DFT results

Ir1 La1 Zn1 in P-6m2, uniaxially strained by +1.6% along [1-100] | hybrid DFT (HSE06) | volume 22 Å³ per atom